First-principles data

an isolated pair of neutral N and Ag atoms, lowest electronic state found, head-on collision, by centre-of-mass energy; scalar-relativistic r2SCAN (remark: not checked against measurements); distance of closest approach (at 1000 eV): 0.4355 Å; distance of closest approach (at 3000 eV): 0.2813 Å
hydrogenated amorphous Si network (H$_{12}$Si$_{108}$) in which 10% of the atoms are H, one H2 molecule, at one cell's bottleneck, in a ring of 15 Si atoms, centred 1.4 Å from the nearest atom of the undisturbed glass, closest contact H to H 1.62 Å; transition-state theory on r2SCAN+rVV10 (remark: not checked against measurements; a learned potential made the glass; for the intact gas, which may also react with the glass; uncertain by an order of magnitude or more; a real film may be far more permeable); log10 of the permeability in mol/(m s Pa) (that cell's, dilute gas, 25 °C): -28.5; log10 of the permeability in mol/(m s Pa) (that cell's, dilute gas, 200 °C): -22.6; log10 of the permeability in mol/(m s Pa) (that cell's, dilute gas, 400 °C): -19.6
[Ga(H$_{2}$O)$_{6}$]³⁺(aq) + C$_{3}$H$_{6}$NO$_{2}$⁻(aq) ⇌ [Ga(C$_{3}$H$_{6}$NO$_{2}$)(H$_{2}$O)$_{4}$]²⁺(aq) + 2 H$_{2}$O, ligand, in any protonation state: L-alaninate; PBE0-D3(BJ)/SMD//B3LYP-D4 with 12 explicit outer waters (remark: the same calculation in ωB97M-V/SMD missed its lab check; the method's mean absolute error on like measurements is 2.2 log units); log10 of the binding constant at 25 °C: 12.6
gas-phase dissociation Ge(OH)(acac)⁻ → Ge(acac) + OH⁻, acac: acetylacetonato; ωB97M-V//ωB97X-D3(BJ) (remark: not checked against measurements); dissociation energy at 0 K: 3.35 eV
alpha-quartz germanium dioxide, H$_{\mathrm{i}}$, charge 0, spin 1/2, about C1 symmetry, nucleus: Ge with 3 O at 1.78 to 1.82 Å, with the most spin; DD-PBE0 on HSE06 geometries (remark: this charge is never the stable one; the isotropic part lacks core polarization); isotropic ⁷³Ge hyperfine coupling a: -846 MHz; axial ⁷³Ge hyperfine coupling b (A∥ = a + 2b): -17.3 MHz
free-standing monolayer MoS2 (2H) under 2% biaxial tension; r2SCAN+rVV10 (remark: such values missed their lab check); valence band maximum relative to the vacuum level: -6.02 eV
α-Ga2O3 in R-3c, As on Ga's site; DD-RSH-CAM; distance from the As atom to its nearest neighbour, O (charge +2): 1.79 Å; displacement of the As atom from the lattice site (charge +2): 0.14 Å; distance from the As atom to its nearest neighbour, O (charge 0): 2.04 Å; displacement of the As atom from the lattice site (charge 0): 0.04 Å
the gas-phase reaction W(NMe2)6 + NH3 → W(NH2)(NMe2)5 + HNMe2; ωB97M-V//PBE0-D3(BJ) (remark: not checked against measurements; the barrier from the reactants' complex may be much higher); activation enthalpy at 298 K (one step, from separated reactants): 248.4 kJ/mol; Gibbs energy of activation at 298 K and 1 bar (one step, from separated reactants): 300 kJ/mol; Gibbs energy of activation at 500 K and 1 bar (one step, from separated reactants): 334 kJ/mol; Gibbs energy of activation at 700 K and 1 bar (one step, from separated reactants): 367 kJ/mol